At the r2SCAN level, Cl at the Σ7 (321)[-111] symmetric tilt grain boundary in fcc Rh (substituting on the most open Rh site, one solute atom per 0.81 nm²) (remark: this method missed its lab check) shows an impurity segregation energy with respect to the substitutional position in bulk Rh (negative = attractive) of -1.62 eV.